Computed values

Within r²SCAN+rVV10 + harmonic transition-state theory on rescaled rev-vdW-DF2 geometries and vibrations, O migration at Rh(111) (toward the bulk) (1.8 O atoms/nm², from its most stable site up to 2.15 Å deep to that 2.15 to 4.3 Å deep) (remark: the slab may have a lower magnetic state) is found to have a log₁₀(k/s⁻¹) at 200 °C of -12.5, a log₁₀(k/s⁻¹) at 300 °C of -8.0 and a log₁₀(k/s⁻¹) at 400 °C of -4.8.
the gas-phase reaction Si(CH3)3(OC(CH3)(CHC(CH3)(O))) → Si(CH3)3(OH) + CH3C(O)CHCCH2 was studied in transition-state theory on PBE0-D3(BJ) with Lindemann falloff (remark: the same calculation in ωB97M-V missed its lab check on main-group rates), where its log10(k<sub>uni</sub>/s⁻¹) at 300 °C, 100 Pa N<sub>2</sub> buffer gas equals -14.5.
outward diffusion of B at the Si-terminated tetragonal MoSi2(112) surface (1.2 B atoms/nm², from its most stable site 2.15 to 4.3 Å deep to that up to 2.15 Å deep) was studied in RPBE + harmonic transition-state theory on rescaled rev-vdW-DF2 geometries and vibrations (remark: not checked against measurements; a lower route may have been missed), where its log₁₀(k/s⁻¹) at 200 °C equals -0.1, its log₁₀(k/s⁻¹) at 300 °C equals 2.2 and its log₁₀(k/s⁻¹) at 400 °C equals 3.8.
C in-diffusion at Si-terminated Mo<sub>3</sub>Si(110) (1.5 C atoms/nm², from its most stable site on the surface to that up to 2.15 Å deep) was studied in RPBE + harmonic transition-state theory on rescaled rev-vdW-DF2 geometries and vibrations (remark: not checked against measurements), where its log₁₀(k/s⁻¹) at 200 °C equals 5.4, its log₁₀(k/s⁻¹) at 300 °C equals 6.7 and its log₁₀(k/s⁻¹) at 400 °C equals 7.6.